DFT results

[r2SCAN] near-interfacial O_i defect in an a-SiO2/a-InGaZnO4 stack, 1.8 Å into the amorphous SiO2 from interface 1, bonded to 2 Si at charge +2, bonded to 2 Si at charge -2 (remark: one site in one model; includes a wider rearrangement of the stack; the defect moves or rebonds away from this site; not converged with the cell's size; the same calculation in HSE06 missed its lab check): effective correlation energy U for defect charge q = 0 = 1.12 eV
[PBEsol on HSE06 geometries] anatase TiO2 (I41/amd), Co on Ti's site, charge +1, spin 1, about Cs symmetry, nucleus: Ti with 6 O at 1.94 to 2.00 Å, 3.01 Å from the atom with the most spin (remark: hardly checked against measurements for such a metal; a lower, rearranged state exists; another electronic state than HSE06's): ⁴⁷Ti isotropic hyperfine coupling constant = -0.62 MHz, dipolar hyperfine constant T for ⁴⁷Ti (A∥ = a_iso + 2T) = -0.17 MHz